## low-cristobalite SiO2(101) (single-silanol coverage: 4.9 nm⁻²), band of the antisymmetric Hf-O stretch of OH bonded to Hf (one mode per cell) at the reacting site before the step Hf-O-H* + Ti(OMe)4 → Hf-O-Ti(OMe)3* + MeOH (earlier: HfCl4 binds at O-H and loses Cl as HCl, then H2O replaces the grafted group's Cl with OH, releasing HCl (three times)), cell area 1.6 nm²
r2SCAN+rVV10 results
remark: not checked against measurements; less sure, as it couples to atoms that were held
IR intensity per cell from the dynamic dipole normal to the surface: 0.8 km/mol